{"formula": "polar Pca2₁ orthorhombic HfO₂", "case": "epitaxially strained to the (101) plane of the polar phase at +1% biaxial strain, in its own lowest-energy orientation", "xc": "r2SCAN+rVV10", "ECN of Hf": 6.8, "mean interatomic distance from Hf to its bonded neighbors [Å]": 2.138, "ECN of O": 3.4, "mean interatomic distance from O to its bonded neighbors [Å]": 2.137}